Calculated properties

[r2SCAN+rVV10] Ta(NtBu)(NEt2)3 adsorbed on Mo(110), with half a layer of O in threefold hollows (2×1), undissociated, 0.55 molecules/nm² (remark: not checked against measurements): adsorption energy E_ads (negative = exothermic) = -2.26 eV
[rev-vdW-DF2] CH₃OH surface species on an Al₃Ti(110) slab with aluminum termination (remark: this method missed its lab check): E_ads (negative if bound) = -0.69 eV, formation energy E_f with respect to gaseous CH₄, H₂O and H₂ = 0.48 eV